DFT (r2SCAN) gives Y2Sc3O7 (C2/m) a D_calc of 4.96 g/cm3, an energy relative to competing phases of 15 meV/atom, an atomisation energy per atom of 7.09 eV/atom and a N(EF) of 0.10 per eV per atom.